DFT results

Task: estimate the r²SCAN+rVV10 result for O7Ta2Zr in P1.
Answer: density ρ 7.66 g/cm3, energy relative to competing phases 35 meV atom⁻¹ and crystal binding energy relative to isolated atoms 7.56 eV per atom

Task: estimate the DFT (r2SCAN) result for FeMn2V3 in P-3m1.
Answer: shear modulus of elasticity 91 GPa and elastic modulus 210 GPa